Computed values

| formula | system | theory | remark | result |
|---|---|---|---|---|
| MoF6(a) + Si(CH3)3(a) → MoF5(a) + SiF(CH3)3(a) on a Mo(110) surface | - | harmonic transition-state theory on r²SCAN+rVV10//rev-vdW-DF2 | the same calculation in rev-vdW-DF2 missed its lab check on barriers; an adsorbed state has a lower form, perhaps behind a barrier; a lower minimum lies just before the saddle; only an estimate, as no saddle converged; further bonds break past the saddle | log₁₀(k1/s⁻¹), forward step, per site with θ = 1 for each adsorbed reactant, T = 200 °C 10.2; log₁₀(k1/s⁻¹), forward step, per site with θ = 1 for each adsorbed reactant, T = 300 °C 10.5; log₁₀(k1/s⁻¹), forward step, per site with θ = 1 for each adsorbed reactant, T = 400 °C 10.7 |
| SiI2OH(ads) → SiI2(ads) + OH(ads) on hexagonal MoSi2(10-11) (Si termination) | - | harmonic transition-state theory on optB88-vdW//rev-vdW-DF2 | the same calculation in rev-vdW-DF2 missed its lab check on barriers | log10 of the forward rate constant in s⁻¹ at 200 °C 11.9; log10 of the forward rate constant in s⁻¹ at 300 °C 12.1; log10 of the forward rate constant in s⁻¹ at 400 °C 12.2 |
| the reaction Hf(NH3)I2* → Hf(NH2)(HI)I* on Hf/N-terminated HfN(100) | - | harmonic transition-state theory on r²SCAN+rVV10//rev-vdW-DF2 | the same calculation in rev-vdW-DF2 missed its lab check on barriers; only an estimate, as no saddle converged | log10 of the forward rate constant in s⁻¹ at 200 °C -2.9; log10 of the forward rate constant in s⁻¹ at 300 °C -0.1; log10 of the forward rate constant in s⁻¹ at 400 °C 1.8; log10 of the reverse rate coefficient in s⁻¹ at 300 °C 11.0 |
| the reaction Rh(MeCp)(chd)* → Rh(cyclo[CH2CHCHCHCHCH])(MeCp)* + H* on Rh(211) precovered with 7.9 NH per nm² | 1.78 nm² cell, chd: 1,3-cyclohexadiene | harmonic transition-state theory on r²SCAN+rVV10//rev-vdW-DF2 | the same calculation in rev-vdW-DF2 missed its lab check on clean surfaces' barriers; the barrier may be too low, as DFT didn't follow the whole path; the slab's lower magnetic state isn't used; may be too fast, as any rise to the separated fragments isn't counted | log10 of the forward rate constant in s⁻¹ at 200 °C -4.7; log10 of the forward rate constant in s⁻¹ at 300 °C -2.1; log10 of the forward rate constant in s⁻¹ at 400 °C -0.3; log10 of the reactive sticking probability at 300 °C, assuming no blocking by the layer -9.3 |
| bond-breaking step Ir(CH2CHCH2)3* → Ir(CH2CHCH2)2(CH2CCH2)* + hydrogen adatom on iridium (111) with a preadsorbed CO density of 5.6 nm⁻² | surface cell area 1.61 nm² | harmonic transition-state theory on r²SCAN+rVV10//rev-vdW-DF2 | the same calculation in rev-vdW-DF2 missed its lab check on clean surfaces' barriers; the barrier may be too low, as DFT didn't follow the whole path; may be too fast, as any rise to the separated fragments isn't counted | log10 of the forward rate constant in s⁻¹ at 200 °C 8.8; log10 of the forward rate constant in s⁻¹ at 300 °C 9.6; log10 of the forward rate constant in s⁻¹ at 400 °C 10.1 |
| the reaction Zr(CH3)(Cp)* → Zr(Cp)* + CH3* on Al-terminated D023-ZrAl3(110) | - | harmonic transition-state theory on rev-vdW-DF2 | this method missed its lab check on barriers | log10 of the forward rate constant in s⁻¹ at 200 °C 8.3; log10 of the forward rate constant in s⁻¹ at 300 °C 9.2; log10 of the forward rate constant in s⁻¹ at 400 °C 9.9; log₁₀(k_−1/s⁻¹), reverse step, per site with θ = 1 for each reacting adsorbate, T = 300 °C 7.2 |
| reaction Mo(N(CH3)2)4(NH2)* + H* → Mo(N(CH3)2)3(NH2)* + HN(CH3)2* on Mo/N-terminated β-Mo2N(001) | - | harmonic transition-state theory on RPBE//rev-vdW-DF2 | - | log₁₀(k1/s⁻¹), forward step, per site with θ = 1 for each adsorbed reactant, T = 200 °C 2.0; log₁₀(k1/s⁻¹), forward step, per site with θ = 1 for each adsorbed reactant, T = 300 °C 3.9; log₁₀(k1/s⁻¹), forward step, per site with θ = 1 for each adsorbed reactant, T = 400 °C 5.3; log₁₀(k_−1/s⁻¹), reverse step, per site with θ = 1 for each reacting adsorbate, T = 300 °C -8.0 |
| reaction ZrCpCl3* + SiCl3* → ZrCpCl2* + SiCl4* on Si-terminated ZrSi2(021) (axes c < a < b) | - | harmonic transition-state theory on rev-vdW-DF2 | this method missed its lab check on barriers; only an estimate, as no saddle converged; further bonds break past the saddle | log₁₀(k1/s⁻¹), forward step, per site with θ = 1 for each adsorbed reactant, T = 200 °C 5.4; log₁₀(k1/s⁻¹), forward step, per site with θ = 1 for each adsorbed reactant, T = 300 °C 6.7; log₁₀(k1/s⁻¹), forward step, per site with θ = 1 for each adsorbed reactant, T = 400 °C 7.5; log₁₀(k_−1/s⁻¹), reverse step, per site with θ = 1 for each reacting adsorbate, T = 300 °C 12.6 |